Calculated properties

monoclinic La3InO3 [C2/m] was studied in r2SCAN (remark: doubtful), where its near-Fermi-level density of states (DOS, window half-width ≈ 0.4 eV) equals 0.262 states/eV per atom.
A (11-20)-oriented surface of hexagonal ScSH [P-6m2] (slab thickness = 6.9 Å) was studied in TASK, where its conduction band minimum below the vacuum level equals 3.1 eV.
Ni7Al [I4/mmm] was studied in EAM (force field) (remark: without LO-TO splitting), where its highest phonon wavenumber at q = 0 (without LO–TO splitting) equals 362 cm-1.
Within HSEsol, antimony at the chromium position (Sb_{Cr}) in cubic Cr2Ir [Fd-3m] (sublattice concentration 1/16) is found to have a near-Fermi-level density of states (DOS, window half-width ≈ 0.4 eV) of 0.529 states/eV per atom.
A neutral B vacancy in Ga3BN2P2 [P3m1] (32-atom cell) was studied in r²SCAN+D4, where its near-Fermi-level density of states (DOS, window half-width ≈ 0.4 eV) equals 0.114 states/eV per atom.
Within PBEsol, zinc at the manganese position (Zn_{Mn}) in cubic V2MoMn [Fm-3m] (sublattice concentration 1/8) is found to have a ΔE_sub of 1.0 eV.
A (100)-oriented surface of orthorhombic Zn2NBr [Pna21] (slab thickness = 6.2 Å) was studied in r2SCAN, where its ionisation energy equals 5.9 eV.
A neutral strontium vacancy defect (Vac_{Sr}) (8-fold site) in tetragonal Sr2Ti2O5 [P4/mmm] (36-atom cell, chemical potentials of the pure elements) was studied in BEEF-vdW (remark: doubtful: it includes the strain energy of another functional's geometry), where its energy of formation equals 3.1 eV.